Simulation summary

[HSE06 hybrid DFT] oxygen interstitial in a-InGaZnO4, at a site where it rests at charge 0 as a peroxide ion, with O bonded to Ga at 1.88 Å, Zn at 1.98 Å, and O bonded to Zn at 2.02 Å, In at 2.45 Å, Fermi level at the conduction band minimum, against ½O2 (remark: a learned potential made the glass; not checked against measurements, and a related check on crystals missed; one site in one model): defect formation energy, q = 0 = 0.91 eV
[RPBE//rev-vdW-DF2] adsorbed CHCCHCCH on Al-terminated RuAl(100) (remark: the same calculation in rev-vdW-DF2 missed its lab check): reaction energy of formation from gaseous CH4 and gaseous H2 = 8.11 eV
[r2SCAN+rVV10//rev-vdW-DF2] atomic Mo adsorbed on Mo(321) (remark: the same calculation in rev-vdW-DF2 missed its lab check): formation energy relative to Mo(s) = 0.58 eV
[r2SCAN+rVV10//rev-vdW-DF2] SiH3 adsorbed on Ru(0001) already carrying 5.9 O adatoms per square nanometre, in-plane cell area 1.02 nm² (remark: the same calculation in rev-vdW-DF2 missed its lab check on clean surfaces): reaction energy of formation from gaseous SiH4 and gaseous H2 = -2.30 eV, adsorption energy difference from the bare surface (positive if weaker) = 0.68 eV